Simulation summary

formula  system  functional  remark  result
polar tetragonal (P4mm) PbZr$_{0.5}$Ti$_{0.5}$O$_3$(001) slab between the (001) faces of two short-circuited vanadium electrodes  16 cation planes thick, ending in (Zr,Ti)O2 below and PbO above, ordered alloy, bcc V strained to fit the film, single domain, polarized away from the top interface, planes counted from the interface that the polarization points away from  r2SCAN+rVV10  not checked against measurements; the electrode is strained by up to 5.3%; an interface reacted  local density of states at the Fermi energy in cation plane 13 0.0047 per eV per cation; local density of states at the Fermi energy in cation plane 14 0.15 per eV per cation; local density of states at the Fermi energy in cation plane 15 0.013 per eV per cation; local density of states at the Fermi energy in cation plane 16 0.37 per eV per cation
a shorted capacitor of tetragonal (P4mm) PbZr0.5Ti0.5O3 (001) between Rh-ended RhAl(001) electrodes  17 cation planes thick, ending in (Zr,Ti)O2, ordered alloy, CsCl-type RhAl strained to fit the film, abrupt single-domain model, planes counted from the interface that the polarization points away from  r2SCAN+rVV10  not checked against measurements; the electrode is strained by up to 5.2%  local density of states at the Fermi energy in cation plane 13 0.00038 per eV per cation; local density of states at the Fermi energy in cation plane 14 0.0011 per eV per cation; local density of states at the Fermi energy in cation plane 15 0.037 per eV per cation; local density of states at the Fermi energy in cation plane 16 0.013 per eV per cation; local density of states at the Fermi energy in cation plane 17 0.23 per eV per cation